Computed values

Calculations on ordered In0.5Al0.5N (space group Pmn21) with DFT (PBE) yield a mean electron effective mass of 0.17 m_e. With LDA (VWN), we obtain for sphalerite-type CdTe a mean electron effective mass of 0.03 m_e. In the lab, it shows an electron mass of 0.093 m_e (cubic). With DFT (PBE), we obtain for Au3RbSe2 (space group P-3m1) (biaxially strained by +3.6% in the (0001) plane) a mean electron effective mass of 0.30 m_e. With rev-vdW-DF2, we obtain for AsBiGe2Te5 (space group P3m1) (remark: doubtful: the gap is so narrow that the bands may be inverted) a mean electron effective mass of 0.09 m_e.